Computed values

[HSE06 hybrid DFT] C-type yttrium sesquioxide, (Al_Y–O_i) defect complex, charge +1, spin 1/2, on the Y site with 6 O at a mean 2.28 Å, about C1 symmetry, nucleus: O with 1 O at 1.44 Å and 3 Y at 2.24 to 2.37 Å, 3.42 Å from the atom with the most spin (remark: this charge is never the stable one): ¹⁷O principal hyperfine coupling constant (smallest in magnitude) = 3.34 MHz, oxygen-17 hyperfine interaction tensor eigenvalue with the middle absolute value = 5.97 MHz, ¹⁷O principal hyperfine coupling constant (largest in magnitude) = -16.7 MHz, core-polarization contribution to the ¹⁷O isotropic hyperfine coupling constant = 4.47 MHz
[HSE06 hybrid DFT] β-gallium sesquioxide, C_O defect, charge -1, spin 1/2, on the O site with 3 Ga at a mean 1.87 Å, about Cs symmetry, nucleus: O with 3 Ga at 1.84 to 1.95 Å, 2.77 Å from the atom with the most spin: ¹⁷O principal hyperfine coupling constant (smallest in magnitude) = -24.2 MHz, oxygen-17 hyperfine interaction tensor eigenvalue with the middle absolute value = -24.3 MHz, ¹⁷O principal hyperfine coupling constant (largest in magnitude) = -44.6 MHz, core-polarization contribution to the ¹⁷O isotropic hyperfine coupling constant = 5.16 MHz
[HSE06 hybrid DFT] monoclinic zirconium(IV) oxide, (Sc_Zr–Ti_Zr) defect complex, charge 0, spin 1/2, about C1 symmetry, nucleus: O with 2 Zr at 2.18 to 2.26 Å and 1 Sc at 2.19 Å, with the most spin (remark: a lower, rearranged state exists): ¹⁷O principal hyperfine coupling constant (smallest in magnitude) = 76.4 MHz, oxygen-17 hyperfine interaction tensor eigenvalue with the middle absolute value = 77.2 MHz, ¹⁷O principal hyperfine coupling constant (largest in magnitude) = -287 MHz, core-polarization contribution to the ¹⁷O isotropic hyperfine coupling constant = 103 MHz
[HSE06 hybrid DFT] alpha-quartz SiO2 [P3221], Pb on Si's site, charge -1, spin 1/2, about C1 symmetry, nucleus: O with 1 Si at 1.58 Å and 1 Pb at 2.13 Å, 2.13 Å from the atom with the most spin: ¹⁷O principal hyperfine coupling constant (smallest in magnitude) = -86.3 MHz, oxygen-17 hyperfine interaction tensor eigenvalue with the middle absolute value = -86.5 MHz, ¹⁷O principal hyperfine coupling constant (largest in magnitude) = -178 MHz, core-polarization contribution to the ¹⁷O isotropic hyperfine coupling constant = 24.4 MHz
[HSE06 hybrid DFT] monoclinic hafnium(IV) oxide, (Lu_Hf–Sc_Hf) defect complex, charge -1, spin 1/2, about C1 symmetry, nucleus: O with 2 Hf at 2.03 to 2.12 Å and 1 Sc at 2.06 Å, 2.73 Å from the atom with the most spin (remark: this charge is never the stable one): ¹⁷O principal hyperfine coupling constant (smallest in magnitude) = -0.78 MHz, oxygen-17 hyperfine interaction tensor eigenvalue with the middle absolute value = -1.17 MHz, ¹⁷O principal hyperfine coupling constant (largest in magnitude) = -30.1 MHz, core-polarization contribution to the ¹⁷O isotropic hyperfine coupling constant = 8.11 MHz
[HSE06 hybrid DFT] magnesium monoxide (MgO) [Fm-3m], Ag_Mg defect, charge +1, spin 1, about Oh symmetry, nucleus: O with 5 Mg at 2.11 to 2.13 Å and 1 Ag at 2.15 Å, 2.15 Å from the atom with the most spin, mean of 6 alike: ¹⁷O principal hyperfine coupling constant (smallest in magnitude) = -9.40 MHz, oxygen-17 hyperfine interaction tensor eigenvalue with the middle absolute value = -9.40 MHz, ¹⁷O principal hyperfine coupling constant (largest in magnitude) = -59.4 MHz, core-polarization contribution to the ¹⁷O isotropic hyperfine coupling constant = 13.6 MHz
[HSE06 hybrid DFT] tetragonal strontium titanium trioxide, Ru_Ti defect, charge +1, spin 3/2, about C1 symmetry, nucleus: O with 1 Ru at 1.90 Å, 1 Ti at 2.09 Å and 2 Sr at 2.72 Å, 1.9 Å from the atom with the most spin (remark: some of the distortion may be the host's own): ¹⁷O principal hyperfine coupling constant (smallest in magnitude) = 6.58 MHz, oxygen-17 hyperfine interaction tensor eigenvalue with the middle absolute value = -9.07 MHz, ¹⁷O principal hyperfine coupling constant (largest in magnitude) = -10.2 MHz, core-polarization contribution to the ¹⁷O isotropic hyperfine coupling constant = 7.67 MHz
[HSE06 hybrid DFT] alpha-quartz GeO2 [P3121], Hf on Ge's site next to Hf on Ge's site, charge +1, spin 1/2, about C1 symmetry, nucleus: O with 1 Ge at 1.74 Å and 1 Hf at 1.94 Å, 2.54 Å from the atom with the most spin (remark: a lower, rearranged state exists): ¹⁷O principal hyperfine coupling constant (smallest in magnitude) = -4.46 MHz, oxygen-17 hyperfine interaction tensor eigenvalue with the middle absolute value = -4.73 MHz, ¹⁷O principal hyperfine coupling constant (largest in magnitude) = -55.3 MHz, core-polarization contribution to the ¹⁷O isotropic hyperfine coupling constant = 14.2 MHz